Crystal, Space group, Case, Method, Remark, Result, experiment
GaAl3P2As2, "Pmm2, no. 25", at 6 GPa, r2SCAN, -, atomic volume 20.3 Å3/atom, -
TiNbCu4, "Immm, no. 71", -, PBEsol, doubtful: it relaxed to a cell whose proportions differ from the given one's by over 8%, density of electronic states g(E) within roughly 0.4 eV on either side of the Fermi level 0.466 states/eV per atom, -
In3SbAs2, "I-4m2, no. 119", -, PET-MAD-S 1.6 (machine-learned potential), -, atomic volume 30.5 Å3/atom, -
K4H2ClBr, "P2/m, no. 10", at 6 GPa, r2SCAN, -, lowest q = 0 optical phonon frequency ν_opt (minus sign if imaginary) 45.71 cm^-1, -
FrCsTiCl6, F-43m, -, r2SCAN+D3(BJ), -, atomic volume 30.3 Å3/atom, -
Ba2AgAuSb2, Pc, -, HISS, -, calculated band gap 0.53 eV, -
LiK2BiI6, "R3, no. 146", -, PBEsol, -, electron effective mass 0.66 m0, -
Sn2Cd3SSe4, "R3m, no. 160", on the lattice of Sn2Ge3SSe4, LDA, -, density of electronic states g(E) within roughly 0.2 eV on either side of the Fermi level 0.100 states/eV per atom, -
YAs2P, Pm, -, WC, -, calculated band gap 0.00 eV, -
GaAl6N3As4, "C2/m, no. 12", -, PET-OMat-S (machine-learned potential), -, atomic volume 15.9 Å3/atom, -
Hf3N4, "C2/m, no. 12", -2.25% biaxial strain in the (001) plane, r2SCAN, doubtful, total (electronic + ionic) dielectric constant 36.5, "Hf3N4 (amorphous): static permittivity 30 (film, grown by atomic layer deposition)"
Co2Pt, "P-3m1, no. 164", -, SOGGA11, -, net magnetic moment μ 1.25 μB per atom, -
Cd2Fe3Si, R-3m, "+2.4% biaxial strain in the (0001) plane, other dimensions held", LDA, -, net magnetic moment μ 0.91 μB per atom, -
FePt2Ni, "P4/mmm, no. 123", +1% biaxial strain in the (001) plane, PET-OMat-S (machine-learned potential), -, atomic volume 13.8 Å3/atom, -
OsTlOCl4, "C2/m, no. 12", +2% biaxial strain in the (100) plane, r2SCAN+rVV10, -, a-axis lattice constant 11.69 Å; unit cell dimension b 3.756 Å; cell parameter along the c axis 7.443 Å; mass density 5.968 g cm⁻³; average nearest-neighbor distance 2.325 Å; shortest Os nearest-neighbour distance 1.878 Å, -
TiCo5, "P-62m, no. 189", -, PBEsol+DMFT, -, largest local d moment surviving at long times in the paramagnet 0.489 μ_B; maximum equal-time d-shell moment 1.618 μ_B; quasiparticle mass enhancement 1.772, -
VRu2, "Immm, no. 71", -, WC, without LO-TO splitting, highest optical phonon frequency at Γ 235 cm^-1, -
InSi2HS, "P3m1, no. 156", -, rev-vdW-DF2, doubtful: two programs disagree under rev-vdW-DF2, mh* (harmonic average over directions) 0.431 m0, -
K2CaCl4, "C2/m, no. 12", "+2% biaxial strain in the (010) plane, other dimensions held", r2SCAN, -, strain energy 3.136 meV atom⁻¹; ⟨σ∥⟩ (tension positive) 0.818 GPa, -
RbK2LaCl6, "R3, no. 146", +1.5% uniaxial strain along [0001], r2SCAN, doubtful: two programs disagree under PBEsol, cell parameter along the c axis 20.66 Å, -
Li2BaMg2Ga2, "R-3m, no. 166", -, LDA, -, density of electronic states g(E) within roughly 0.2 eV on either side of the Fermi level 0.702 states/eV per atom, -
GaAl3Sb3As, "Pmm2, no. 25", -, HSE06, -, atomic volume 27.6 Å3/atom, -
Mg2STe, "P3m1, no. 156", -, PET-OMat-S (machine-learned potential), -, "κl,avg (300 K) 8.310 W/mK; lattice thermal conductivity perpendicular to the c axis at 300 K 9.043 W/mK; phonon thermal conductivity along the c-axis at 300 K 6.845 W/mK; average lattice thermal conductivity of the isotopically pure crystal at 300 K 8.679 W/mK", -
MgPt2In, "I4/mmm, no. 139", -, SCAN+rVV10, -, atomic volume 15.9 Å3/atom, -